Computed values

crystal  space group  case  theory  remark  result
2H-tungsten disulfide  P63/mmc, #194  complex formed by Cl substituting for S and a vacancy on the S sublattice (ClS–VS), 2H polytype, experimental lattice constants, charge state +1  DFT-r2SCAN  such values missed their lab check, which had only other elements  initial-state W 4f binding-energy shift from the perfect crystal (mean over 2 atoms 1.7 Å from the defect's centre) 0.72 eV; initial-state W 4f binding-energy shift from the perfect crystal (one atom 1.8 Å from the defect's centre) 0.72 eV; initial-state S 2p binding-energy shift from the perfect crystal (mean over 12 atoms 3.5 Å from the defect's centre) 0.54 eV
an isolated pair of neutral Sc and Br atoms  -  lowest electronic state found, spin-unrestricted  scalar-relativistic r²SCAN  -  expectation value of S² (0.6 Å apart) 0.00; expectation value of S² (0.7 Å apart) 0.00; expectation value of S² (0.8 Å apart) 0.00; expectation value of S² (0.9 Å apart) 0.00; expectation value of S² (1 Å apart) 6.01; expectation value of S² (1.1 Å apart) 6.01
beta-silicon nitride  P63/m, #176  Mn substituting for Si (MnSi), M_tot = 3 μ_B at q = 0, M_tot = 4 μ_B at q = -1  DD-r²SCAN  -  transition level above valence band (0/-1) 1.78 eV; transition level below conduction band (0/-1) 5.18 eV
Ni (Si site) at the Si-term. NiSi2(111)/Si-term. 3C-SiC(111) coincidence interface  -  substituting for Si 2.4 Å from the interface plane, one antisite atom per 1.13 nm², matched at 9:13 surface cells, rotated by 13.9°, SiC strained by 2.9% and 2.9%  DFT-r2SCAN  not checked against measurements; an idealized interface, with no sites tried inside the SiC  segregation energy from a substitutional site in bulk NiSi2 (negative if bound) 0.55 eV
isolated system of one neutral hydrogen atom and one neutral oxygen atom  -  collision: head-on, energy: CM frame, electronic state: lowest found  scalar-relativistic r²SCAN  not checked against measurements  distance of closest approach (at 1 eV) 0.654 Å; distance of closest approach (at 3 eV) 0.621 Å; distance of closest approach (at 10 eV) 0.545 Å; distance of closest approach (at 30 eV) 0.4365 Å; distance of closest approach (at 100 eV) 0.2952 Å; distance of closest approach (at 300 eV) 0.1719 Å
a free-standing (111) film of 4 cation layers cut from polar orthorhombic (Pca21) HfO2  -  polar axis c, bare  LDA on r²SCAN+rVV10 geometries  not checked against measurements  energy of the crystal that it was cut from relative to the bulk monoclinic (P21/c) phase 48.6 meV per cation; vacuum level at the polarization's positive face minus that at its negative face -1.60 eV
CHC* → C2* + H* on Ru(0001) precovered with 5.9 N/nm²  -  surface cell area 1.02 nm²  harmonic transition-state theory on optB88-vdW//rev-vdW-DF2  the same calculation in rev-vdW-DF2 missed its lab check on clean surfaces' barriers; the layer rearranges into a higher form than its reference, and a lower one may exist  log10 of the forward rate constant in s⁻¹ (200 °C) -4.4; log10 of the forward rate constant in s⁻¹ (300 °C) -1.3; log10 of the forward rate constant in s⁻¹ (400 °C) 0.9; log10 of the backward rate constant in s⁻¹ (300 °C, per site at unit coverages) 4.1
ionizing collision of an electron with a free CF3OO molecule producing CF3O + O⁺ + 2e  -  parent molecule: trifluoromethylperoxyl radical  PBE0-D3(BJ)//ωB97X-D3(BJ)  not checked against measurements  thermochemical threshold energy at 0 K 16.45 eV
Ti-doped Cu(100) (one substitutional dopant, site 1.8 Å below the surface)  -  -  rev-vdW-DF2  -  height of Ti above the clean surface's top atoms -1.67 Å; displacement of Ti from the lattice site 0.09 Å; distance from Ti to the nearest Cu 2.55 Å; Bader charge of Ti 1.23 e; largest displacement of a host atom 0.12 Å
the reaction CH3CH(CH3)NC(CH3)NC(CH3)CH3* → CH3CH(CH3)NC(CH3)NC(CH2)CH3* + H* on Co/Si-terminated CoSi(100)  -  -  rev-vdW-DF2  -  C-H distance in the transition state (breaking bond) 1.54 Å; magnitude of the transition state's imaginary frequency (rigid slab) 841 cm-1; net Bader charge on the adsorbate in the transition state -0.86 e; zero-point correction to the forward barrier -0.11 eV
Si2H6* → SiH3SiH2* + H* on Si-terminated tetragonal MoSi2(112) with 16.9 preadsorbed Si atoms/nm²  -  surface cell area 1.24 nm²  r²SCAN+rVV10//rev-vdW-DF2  the same calculation in rev-vdW-DF2 missed its lab check on clean surfaces' barriers; the surface itself rearranges; the layer rearranges into a lower form than its reference; the layer has a lower arrangement that the search missed; counts from the reactant's rearranged layer  activation barrier from the adsorbed reactant 0.43 eV; reverse activation barrier from the separately adsorbed products 1.99 eV
wurtzite Al0.75Sc0.25N with 4.17% of the anions replaced by As  -  0 GPa, Al36Sc12N46As2 quasirandom supercell, single configuration  DFT-HSE06  -  static permittivity perpendicular to c (at fixed strain) 9.60; static permittivity along c (at fixed strain) 12.50
gaseous AsH2  -  name: arsenic dihydride  binary-encounter-Bethe (BEB) theory on Hartree-Fock orbitals with an ωB97M-V threshold  not checked against measurements  peak total electron-impact ionization cross section 5.07 Å²; electron energy at the peak of the ionization cross section 55 eV
Zr-doped Sr3Ti2O7 (Ruddlesden-Popper phase, 1 Ti replaced per 2 formula units)  -  sp. gr. C2, zero external stress  r²SCAN+rVV10  not checked against measurements  mean bond length of Sr 2.688 Å; shortest bond of Sr 2.449 Å; effective coordination number of Sr 9.1; largest displacement of Sr from its ideal site 0.12 Å; mean bond length of Zr 2.067 Å; shortest bond of Zr 2.057 Å
rutile germanium dioxide  P42/mnm, #136  interstitial Cu (Cu_{i}), in the lowest-energy configuration along its migration path  DFT-PBEsol  the supercell may bias an open shell's anisotropy; not checked against measurements  lowest principal value of the elastic dipole (positive if it expands the crystal) (charge +2, Fermi level at the valence band top) 10.7 eV; middle principal value of the elastic dipole (positive if it expands the crystal) (charge +2, Fermi level at the valence band top) 19.2 eV; highest principal value of the elastic dipole (positive if it expands the crystal) (charge +2, Fermi level at the valence band top) 26.9 eV
amorphous indium gallium zinc oxide with an atomic ratio of In:Ga:Zn = 4:2:3  -  O atom (neighbours Zn at 2.00 Å (which has 5 O), In at 2.10 Å (5 O), In at 2.23 Å (5 O), In at 2.26 Å (6 O); 2.58 Å from the defect) at an O vacancy holding two H (charge 0; as two H on metals; the missing O was bonded to 3 In; nearest metals In at 2.0 Å, In at 2.2 Å, In at 2.3 Å, Ga at 3.0 Å and Zn at 3.1 Å)  r²SCAN ΔSCF  not checked against measurements; a learned potential made the glass  core-level O 1s binding-energy shift (relative to its element's mean in the defect-free film) -0.60 eV
the aqueous cleavage of the Si-O bond of SiF3-OSi(NH2)3 (a cluster model of silicon oxynitride) by HF2⁻  -  3 further explicit waters, etchant at 1 mol/L, associative path  PBE0-D3(BJ)/SMD//B3LYP-D4  this method missed its lab check  Gibbs energy of the reactant complex relative to the separated reactants (25 °C) 20.8 kJ/mol; Gibbs energy of the first intermediate relative to the separated reactants (adduct, 25 °C) -29.5 kJ/mol; Gibbs energy of the second transition state relative to the separated reactants (Si-F forms, 25 °C) 5.4 kJ/mol; Gibbs energy of the second intermediate relative to the separated reactants (adduct, 25 °C) -27.5 kJ/mol; Gibbs energy of the third transition state relative to the separated reactants (3 H transfers, 25 °C) -7.3 kJ/mol; Gibbs energy of the third intermediate relative to the separated reactants (adduct, 25 °C) -33.3 kJ/mol
a shorted capacitor of tetragonal (P4mm) KNbO3 (001) between Ni-ended NiAl(001) electrodes  -  17 cation planes thick, ending in NbO2, CsCl-type NiAl strained to fit the film, abrupt single-domain model  r²SCAN+rVV10  not checked against measurements  out-of-plane strain in the film's middle (relative to the bulk at the same in-plane lattice) -0.6 %; mean out-of-plane polar cation-anion offset in the bulk 0.14 Å
fluorinated α-Al2O3(0001), with 15.3 F per nm²  -  reaction Al(NMe2)* + F* + Ga(NMe2)3(g) → Al(NMe2)2* + GaF(NMe2)2(g) at a top Al atom (originally bonded to 3 O and 3 F), 1.37 nm² cell  r²SCAN+rVV10  not checked against measurements; a state may be metastable  reaction energy of the ligand's uptake 1.96 eV
freestanding (101)-oriented ZrO2 thin film 8 cation layers thick, cut from the ferroelectric orthorhombic Pca2_1 phase  -  polar c axis, OH⁻ groups added to the positive face and H⁺ ions to the negative face, 1 of each per 37 Å² surface cell  r²SCAN+rVV10  not checked against measurements  mean bond length in cation layer 7 (counted from the polarization's positive face) 2.141 Å; mean bond length in cation layer 8 (counted from the polarization's positive face) 2.078 Å
tantalum nitride (TaN)  P-6m2, #187  interstitial W (W_{i})  PBEsol on r²SCAN geometries  not checked against measurements  solution energy (against bulk W) 14.20 eV
gaseous YBr2⁺  -  singlet, cation of: yttrium dibromide  ωB97X-D3(BJ)  -  zero-point energy 0.044 eV
nickel monoaluminide (NiAl)  Pm-3m, #221  substrate-free layer, 0.61 nm thick, parallel to the (110) plane, 3 monolayers, 300 K, transport along [001]  RPBE on rescaled r²SCAN geometries  not checked against measurements  ballistic conductance per width 9.23 G₀/nm; ballistic conductance per cross-sectional area 1.16 ×10¹⁵ S/m²; ratio to the bulk's ballistic conductance per area 1.20; ratio to the bulk's conductivity (at the same constant relaxation time) 0.948
amorphous SiO2 with 4.1×10¹⁴ OH/cm²  -  reaction O-H* + O-Sn(NMe2)3* → (O)2Sn(NMe2)2* + HNMe2 (later ligand exchange; following O-H* + Sn(NMe2)4 → O-Sn(NMe2)3* + HNMe2; the grafted Sn is bonded to one O of the surface), 1.45 nm² surface cell  HSE06-D3(BJ)//r²SCAN+rVV10  not checked against measurements; one patch of a glass that a learned potential made  reaction energy (to the separated products) 0.48 eV; reaction energy (to the adsorbed products, before desorption) -0.34 eV; desorption energy of the gaseous product 0.82 eV
freestanding (001)-oriented Hf0.5Zr0.5O2 thin film 6 cation layers thick, cut from the ferroelectric orthorhombic Pca2_1 phase  -  polarization along c, alternating Hf and Zr planes, 1 F⁻ adsorbed on the positive surface and as many O replaced by F on the negative surface per 26 Å² cell  one-shot HSE06 on r²SCAN+rVV10 orbitals and geometries  not checked against measurements  surface energy (mean of both faces, relative to the crystal and free HF and H2O at 0 K) 1.0 J/m2; energy relative to the bulk monoclinic (P21/c) phase and free HF and H2O at 0 K 341.7 meV per cation; energy of the crystal that it was cut from relative to the bulk monoclinic (P21/c) phase 66.7 meV per cation
wurtzite-structured Al0.75Sc0.25N(0001) thin film with hafnium (0001) top and bottom electrodes shorted together  -  8 cation planes thick, ordered alloy with zigzag chains of the rarer cation, hcp Hf strained to fit the film, single domain, at the interface that the polarization points toward  r²SCAN+rVV10  not checked against measurements; an interface reacted  areal density of contacts from the film's Sc to the electrode's Hf 8.4 per nm²; shortest length of contacts from the film's Sc to the electrode's Hf 3.16 Å; mean length of contacts from the film's Sc to the electrode's Hf 3.20 Å
gaseous GeCl3(O2CH)  -  name: trichloro(formato)germane  ωB97X-D3(BJ)  -  largest Cl-Ge-O angle 154 degrees; O-Ge-O angle 52 degrees
amorphous indium gallium zinc oxide with an atomic ratio of In:Ga:Zn = 3:1:2  -  O atom (bonded to 3 In and 1 Zn; 3.90 Å from the defect) at an O vacancy (charge +2; the missing O was bonded to 2 In and 2 Zn; nearest metals Zn at 1.9 Å, In at 2.2 Å, In at 2.3 Å, Zn at 2.5 Å and In at 3.6 Å)  DFT-r2SCAN  such values missed their lab check; a learned potential made the glass  quadrupole coupling C_Q of ¹⁷O -2.60 MHz; field-gradient asymmetry η 0.46
amorphous TiO2 with 4.1 OH per nm²  -  reaction [C2H5O]* + Ru(tmm)(CO)3 → [C2H5O]Ru(tmm)(CO)2* + CO (Ru(tmm)(CO)3 = tricarbonyl(trimethylenemethane)ruthenium) at a full inhibitor layer of ethanol (bound by EtOH + OH* → C2H5O* + H2O; 4.1 per nm²), less one molecule per cell,, 1.46 nm² cell  HSE06-D3(BJ)//r²SCAN+rVV10  not checked against measurements; one patch of a glass that a learned potential made  reaction energy (from the separated reactants to the adsorbed products) 0.29 eV; reaction energy (from the separated reactants to the separated products) 0.51 eV
fluorinated β-Ga2O3(010), with 2.9 terminal F and 8.7 bridging F per nm²  -  band of the Ga-F stretch of F bonded to Ga (4 modes per cell), cell area 1.4 nm²  DFT-PBEsol  not checked against measurements; rough, from few k-points  infrared intensity (per cell, summed over both in-plane directions) 82 km/mol
reaction [RuF5]2(g) + 11/2 SiH3N(CH3)2(g) → Ru2Si3(s) + 5/2 SiF4(g) + 11/2 CH3NCH2(g) + 11 H2(g)  -  -  r²SCAN+rVV10//rev-vdW-DF2  this method missed its lab check, putting depositions too far uphill  electronic reaction energy -14.44 eV; reaction free energy with each gas at 1 bar (200 °C) -22.87 eV; reaction free energy with each gas at 1 bar (300 °C) -24.35 eV; reaction free energy with each gas at 1 bar (400 °C) -25.85 eV
clean Ni(100)  -  -  r²SCAN ΔSCF on r²SCAN+rVV10 geometries  its calibration, in a metal, may not carry over  core-level Ni 2p3/2 binding energy (interior line, in the bulk, from the Fermi level, calibrated to one measured line) 852.14 eV